With r2SCAN+rVV10, we obtain for a 4-atom Rh cluster on bare β-Si3N4(0001) (most stable configuration found, no reaction with the surface) (remark: this method missed its lab check; the surface is metastable, as it has a lower form) an energy per atom to break the cluster up completely into isolated adatoms on the surface of 0.10 eV, a ΔE per atom relative to bulk metal of 0.64 eV, an energy released per atom on forming the adsorbed cluster from free gas-phase atoms (positive if exothermic) of 5.14 eV and a dissociation energy into adsorbed 2-atom and 2-atom clusters of -0.11 eV. Calculations on a W_i center in ordered Hf0.5Zr0.5O2 in P21 (chemically ordered alloy) with HSE (remark: this charge state isn't settled) yield a shortest W–O bond length, q = +6 of 1.81 angstrom, a shortest W–O bond length, q = +5 of 1.85 angstrom, a shortest W–O bond length, q = +4 of 1.92 angstrom, a shortest W–O bond length, q = +2 of 2.03 angstrom, a shortest W–O bond length, q = +1 of 2.07 angstrom and a shortest W–O bond length, q = 0 of 2.07 angstrom. Calculations on an In atom (bonded to 5 O at 2.07 to 2.22 Å) in amorphous In-Ga-Zn-O (In:Ga:Zn = 4:1:1) (pristine, quenched model 2) with LAK on r2SCAN geometries (remark: such values missed their lab check, which had only other elements; a learned potential made the glass) yield a ¹¹⁵In NMR quadrupolar coupling parameter C_Q of 260 MHz. With r2SCAN-D4//ωB97X-D3(BJ) (ωB97X-V for some structures), we obtain for an intermediate of the gas-phase ligand exchange MoOCl4 + AlH3 → MoH(O)Cl3 + AlH2Cl (singlet, with both the old and the new bonds) (remark: not checked against measurements) a ΔH_298 with respect to the isolated reactants of -92.6 kJ/mol. Calculations on the scandium–yttrium neutral-atom pair in isolation (ΔE = E_pair − ΣE_atom, lowest electronic state identified) with scalar-relativistic r2SCAN (remark: not checked against measurements) yield an E_int at R = 0.25 Å of 8716.7 eV, an E_int at R = 0.3 Å of 5745.5 eV, an E_int at R = 0.35 Å of 3992.0 eV, an E_int at R = 0.4 Å of 2746.0 eV, an E_int at R = 0.45 Å of 1950.4 eV and an E_int at R = 0.5 Å of 1433.0 eV. With r2SCAN+rVV10, we obtain for the reaction Si-O + HF → Si-F + H-O of one molecule with one Si-O bond in amorphous SiO2 of low density (at one 1.63 Å bond picked for a low product, with the attacked Si bonded to 4 O, and the leaving O to 2 Si at an angle of 160° to the bond) (remark: this method missed its lab check on reaction energies; the glass is a bond-switching model) a product-state energy with the free molecule plus empty glass as the zero of energy (negative = more stable) of -0.91 eV. Calculations on the reaction Ru(Me-amd)(CO)* → Ru(CO)* + Me-amd* on Ru(0001) (Me-amd: N,N'-dimethylacetamidinate) with harmonic transition-state theory on rev-vdW-DF2 (remark: this method missed its lab check on barriers) yield a log10(k_1/s⁻¹), forward step, T = 200 °C of 8.0, a log10(k_1/s⁻¹), forward step, T = 300 °C of 8.9, a log10(k_1/s⁻¹), forward step, T = 400 °C of 9.6 and a log10 of the backward rate constant in site⁻¹ s⁻¹ at 300 °C and unit coverages of 10.6. Calculations on antipolar orthorhombic (Pbca) HfO2 with Ce on 12.5% of the cation sites, with the dopants clustered on neighbouring sites (stress-free, Hf28Ce4O64 cell) with GGA-PBEsol (remark: not checked against measurements) yield an energy difference from the polar Pca2_1 phase, E − E(Pca2_1) of -10.7 meV per formula unit. With r2SCAN ΔSCF on r2SCAN+rVV10 geometries, we obtain for a B atom (bonded to 3 Cl, and to Si of the surface) of intact adsorbed BCl3 on bare Si(100), with buckled dimers (p(2×2)) (coverage 0.85 per nm²) (remark: its lab check passed, but had no case like this; at best metastable, as a reacted form is lower) a BE(B 1s) relative to E_vac of the surface prior to adsorption (single-line experimental calibration) of 195.53 eV. Calculations on cleavage of the TaHCl–H bond in gas-phase TaH2Cl with ωB97M-V//ωB97X-D3(BJ) (remark: not checked against measurements; a ground state's spin is unsure) yield a ΔE_diss(0 K) of 3.27 eV. With harmonic transition-state theory on RPBE//rev-vdW-DF2, we obtain for the elementary step N2* → 2N* on Mo(110) with a Si precoverage of 16.9 × 10¹⁴ atoms/cm² (in-plane cell area 1.12 nm²) (remark: the barrier may be too high, as the path starts above the reactants' lowest state; a lower path, on which other bonds change too, may exist) a log10(k_1/s⁻¹), forward step, T = 200 °C of -12.1, a log10(k_1/s⁻¹), forward step, T = 300 °C of -8.5, a log10(k_1/s⁻¹), forward step, T = 400 °C of -5.9, a log10 of the backward rate constant in site⁻¹ s⁻¹ at 300 °C and unit coverages of -11.8 and a log₁₀ of the surface reaction probability per collision from the gas phase at 300 °C of -22.2. With HSE, we obtain for wurtzite Al0.75Sc0.25N with Ca on 2.08% of the cation sites and Si on 2.08% of the cation sites (stress-free, one quasi-random Al34Sc12SiCaN48 cell, single domain) (remark: not checked against measurements) a piezoelectric coefficient e33 of 2.16 C/m², a piezoelectric coefficient e31 of -0.68 C/m², a piezoelectric coefficient e15 of -0.30 C/m² and a piezoelectric modulus e31,f of a laterally clamped film of -1.78 C/m². With RPBE on r2SCAN geometries, we obtain for a Si_C center in tantalum carbide Ta2C in P-3m1 (remark: not checked against measurements) a heat of solution of silicon (references: bulk Si, diamond-phase carbon) of 3.97 eV. With harmonic transition-state theory on RPBE//rev-vdW-DF2, we obtain for the reaction CH3* → CH2* + H* on Al-terminated θ-CuAl2(001) precovered with 4.1 CH3 per nm² (in-plane cell area 1.46 nm²) (remark: the surface itself rearranges) a log10(k_1/s⁻¹), forward step, T = 200 °C of -2.7, a log10(k_1/s⁻¹), forward step, T = 300 °C of 0.0, a log10(k_1/s⁻¹), forward step, T = 400 °C of 1.9 and a log10 of the backward rate constant in site⁻¹ s⁻¹ at 300 °C and unit coverages of -1.4. Calculations on the reaction Ge-O + H2O → Ge-OH + H-O of one molecule with one Ge-O bond in GeO2 (amorphous) (mean value for 3 representative bonds) with PBE0-D3(BJ) on r2SCAN+rVV10 geometries (remark: barely checked against measurements; a learned potential made the glass; probably about 0.2 eV too low, to judge by coupled cluster on molecules; at some sites the attacked bond doesn't fully break; at some sites it includes the molecule's move from another atom, where it may react more easily) yield an activation energy E_a from the lowest-energy pre-reaction state at the bond of 1.45 eV. With ωB97M-V/SMD//B3LYP-D4 with 12 explicit outer waters, we obtain for the ligand-exchange equilibrium [Fe(H2O)6]²⁺ + C2H8N2 ⇌ [Fe(C2H8N2)(H2O)4]²⁺ + 2 H2O in water (ligand, in any protonation state: ethylenediamine) (remark: this method missed its lab check; the method's mean absolute error on like measurements is 1.8 log units; a structure keeps a stray imaginary mode) a log K for binding at 25 °C of 8.3 and a Δ_rG° at 25 °C of -47.3 kJ/mol. Calculations on tetrakis(dimethylamido)hafnium adsorbed on a full inhibitor layer of butanal (bound by butanal → C4H7O* + ½ H2; 5.6 per nm²) on TiN(100) (clean surface) (at a gas pressure of 10 Pa, in a 1.78 nm² simulation cell) with transition-state theory on r2SCAN+rVV10 (remark: not checked against measurements; with estimated vibrations) yield a log10 θ_eq of the intact molecule at 250 °C, neglecting reactions of -9.6. Calculations on Hf(NEtMe)4 adsorbed on bare Ge(100), with buckled dimers (p(2×2)) (undissociated, 0.39 molecules/nm²) with HSE06-D3//r2SCAN+rVV10 (remark: the same calculation in r2SCAN+rVV10 missed its lab check) yield an adsorption energy, negative when adsorption is favourable of -2.80 eV. Calculations on an O atom (neighbours Zn at 1.98 Å (which has 4 O), Zn at 2.00 Å (4 O), Zn at 2.01 Å (3 O), Zn at 2.09 Å (4 O); 2.47 Å from the defect) at an O vacancy (charge +1; the missing O was bonded to 3 Zn; nearest metals Zn at 1.9 Å, Zn at 1.9 Å, Zn at 2.5 Å, Zn at 3.0 Å and Zn at 3.0 Å) in amorphous In-Ga-Zn oxide (In:Ga:Zn = 1:1:4) with HSE06 on r2SCAN geometries (remark: not checked against measurements; a learned potential made the glass; it may ionize in a larger cell; this form is never the stable one in HSE06) yield an oxygen-17 isotropic hyperfine coupling (HFC) of -83.1 MHz, a smallest-magnitude ¹⁷O A-tensor principal component of -77.9 MHz, a ¹⁷O hyperfine principal value (intermediate in magnitude) of -78.3 MHz and a principal ¹⁷O hyperfine coupling constant of largest magnitude of -93.3 MHz. With PBEsol on rescaled r2SCAN geometries, we obtain for the bound vacancy–iodine pair in Cu in Fm-3m (vacancies in thermal equilibrium, HI and H2 partial pressures of 1 bar each, neglecting compound formation) (remark: not checked against measurements) a log₁₀ c_eq (dissolved I atoms per host atom, T = 100 °C) of -40.5, a log₁₀ c_eq (dissolved I atoms per host atom, T = 400 °C) of -24.7 and a log₁₀ c_eq (dissolved I atoms per host atom, T = 800 °C) of -17.3. With PBEsol + Boltzmann transport, we obtain for SrAg5 in P6/mmm (remark: the same calculation in r2SCAN missed its lab check) an electron-phonon resistivity at 673 K along [100] of 20.9 μΩ·cm, a ρ_c(673 K), phonon-limited of 10.2 μΩ·cm and a directionally averaged electron-phonon resistivity at 673 K of 15.5 μΩ·cm. Calculations on cluster of 5 Rh atoms on Ir(111) (unreacted on the surface) with GGA-PBEsol (remark: the same calculation in r2SCAN+rVV10 missed its lab check; its magnetic state differs between methods) yield an energy of the heaped or upright form less the flat-lying form of 1.10 eV. With r²SCAN, we obtain for interstitial H near the interface of amorphous HfO2 on amorphous In3GaZn2O8 (0.1 Å into the amorphous HfO2 from interface 2, bonded to 1 O at charge +1, bonded to 1 Hf + 1 In at charge -1, Fermi level at the VBM of amorphous In3GaZn2O8, against H2 molecules) (remark: one site in one model; not checked against measurements) a defect formation energy E_f for q = +1 of -1.92 eV and a defect formation energy E_f for q = 0 of 2.40 eV. With B3LYP-D4/C-PCM with no outer waters, we obtain for [GeCl2(OH)3]- (solvent: water) (trig. bipyramidal, 2S + 1 = 1) a d_min(Ge–Cl) of 2.252 angstrom, a longest Ge–Cl bond of 2.544 angstrom and a Ge–OH distance of 1.798 angstrom.